Calculated properties

At the r²SCAN level, trigonal Cr2 Na1 O8 Rb3 (space group P-3m1) shows an electrons per atom (filled shells, Rb 4p) of 6.0, a band centre from the valence band top (filled shells, Rb 4p) of -8.26 eV, an electrons per atom (filled shells, Cr 3d) of 3.9, a band centre from the valence band top (filled shells, Cr 3d) of -3.22 eV, an electrons per atom (filled shells, O 2p) of 4.8 and a band centre from the valence band top (filled shells, O 2p) of -1.63 eV.
At the r²SCAN level, orthorhombic Pd2 Sr1 Zn5 (space group Immm) shows a states at the Fermi level of 0.42 per eV per atom.
According to r²SCAN, orthorhombic Au3 Mg2 Zn2 (space group Cmmm) has an electrons per atom (filled shells, Au 5d) of 9.8, a band centre from the Fermi level (filled shells, Au 5d) of -5.07 eV, an electrons per atom (filled shells, Zn 3d) of 10 and a band centre from the Fermi level (filled shells, Zn 3d) of -7.59 eV.
At the r²SCAN level, tetragonal Ca1 O12 P4 Tl2 (space group I-4) shows an electrons per atom (filled shells, Tl 6s) of 1.9, a band centre from the valence band top (filled shells, Tl 6s) of -2.06 eV, an electrons per atom (filled shells, Tl 6p) of 0.5, a band centre from the valence band top (filled shells, Tl 6p) of -3.40 eV, an electrons per atom (filled shells, P 3p) of 1.1 and a band centre from the valence band top (filled shells, P 3p) of -6.00 eV.
At the r²SCAN level, orthorhombic Al8 Cr1 Rh2 (space group Immm) shows a formation energy of -0.54 eV per atom.
According to r²SCAN, rhombohedral C1 S3 Sc8 Se4 (space group R-3m) has a permittivity at 633 nm (ε1) of -0.97 and a permittivity at 633 nm (ε2) of 5.4.
At the r²SCAN level, tetragonal Nb1 Sn1 V2 (space group P4/mmm) shows a states at the Fermi level per eV per atom of its element (Nb 4d) of 0.59, a states at the Fermi level per eV per atom of its element (V 3d) of 1.06, a states at the Fermi level per eV per atom of its element (Sn 5s) of 0.008 and a states at the Fermi level per eV per atom of its element (Sn 5p) of 0.099.
According to r²SCAN, monoclinic Au4 Pd3 Ti2 (space group C2/m) has a states at the Fermi level of 0.40 per eV per atom.
According to r²SCAN, Ba2AgZn (space group Amm2) has an interband ε2 (0.5 eV) of 70, an interband ε2 (0.75 eV) of 43, an interband ε2 (1 eV) of 27, an interband ε2 (1.25 eV) of 23, an interband ε2 (1.5 eV) of 18 and an interband ε2 (2 eV) of 7.0.
At the r2SCAN+rVV10 level, monoclinic Cs3 I5 Rb2 (space group C2/m) shows a nearest neighbours (Rb–I) of 3.68 Å and a nearest neighbours (Cs–I) of 3.79 Å.
At the r²SCAN level, tetragonal Pt3 Ru1 Si4 Th2 (space group P-4m2) shows a nearest neighbours (Pt–Si) of 2.43 Å, a nearest neighbours (Ru–Si) of 2.47 Å and a nearest neighbours (Th–Si) of 3.19 Å.
At the r2SCAN+SOC level, hexagonal As2 Ce1 Sr1 (space group P63/mmc) shows a valence spin splitting of 0.00 meV, a valence spin splitting coefficient α of 0.00 eV Å, a conduction spin splitting of 0.00 meV and a conduction spin splitting coefficient α of 0.00 eV Å.